| Crystal | Case | Functional | Remark | Energy of molecular adsorption, with negative values meaning bound [eV] |
|---|---|---|---|---|
| clean TiN(100) surface | Mo(CO)6 adsorbed on a full inhibitor layer of butyltrihydroxysilane (bound by Si(nBu)(OH)3 → SiC4H11O3* + ½ H2; 5.6 per nm²), less one molecule per cell,, simulation cell cross-section 1.78 nm² | rev-vdW-DF2//r2SCAN+rVV10 | not checked against measurements; its electronic state is in doubt | -0.51 |
| a-SiO2 slab with 4.1 surface OH per nm² | H2 adsorbed on a full inhibitor layer of (dimethylamino)dimethyl(octyl)silane (bound by SiMe2(nOct)(NMe2) + H* → SiC10H23* + C2H7N; 2.8 per nm²), simulation cell cross-section 1.45 nm² | ωB97M-V//r2SCAN+rVV10 | r2SCAN+rVV10 missed its lab check on layers' densities and losses; one patch of a glass that a learned potential made; the reference surface relaxed to a lower form; the slab has a lower form | -0.11 |
| bare Ru(0001) | tricarbonyl(trimethylenemethane)ruthenium adsorbed on a full inhibitor layer of diethyl sulfide (bound by Et2S → C2H5S* + C2H5*; 2.5 per nm²), 1.57 nm² cell | r2SCAN+rVV10 | not checked against measurements | -0.68 |
| W (110), bare | MoO2Br2 adsorbed, simulation cell cross-section 1.13 nm² | optB88-vdW//r2SCAN+rVV10 | not checked against measurements; a lower, reacted state exists | -4.94 |
| aminated monoclinic HfO2(001), with 3.8 bridging NH2 and 3.8 bridging OH per nm² | HfCl4 adsorbed on a full inhibitor layer of butanethiol (bound by BuSH + NH2* → C4H9S* + NH3; 3.8 per nm²), less one molecule per cell,, 1.06 nm² cell | rev-vdW-DF2//r2SCAN+rVV10 | not checked against measurements; the slab has a lower form | -1.74 |
| Cu (100), bare | bis(ethylcyclopentadienyl)ruthenium adsorbed on a full inhibitor layer of aniline (bound by aniline → C6H6N* + ½ H2; 3.9 per nm²), simulation cell cross-section 1.01 nm² | optB88-vdW//r2SCAN+rVV10 | not checked against measurements; crowded by its periodic images | -1.08 |
| hydroxylated monoclinic ZrO2(-111), with 4.5 bridging OH per nm², carrying the product of Mo(PhEt)2 → Mo(PhEt)* + PhEt | H2 adsorbed, 1.33 nm² cell | ωB97M-V//r2SCAN+rVV10 | not checked against measurements; the precursor's own reaction is doubtful | -0.21 |
| Si0.5Ge0.5(100)(2×1) at 1 ML H coverage (one H on each dimer atom) | MoCl5 adsorbed, simulation cell cross-section 1.22 nm² | rev-vdW-DF2//r2SCAN+rVV10 | not checked against measurements; one random arrangement of the alloy | -0.80 |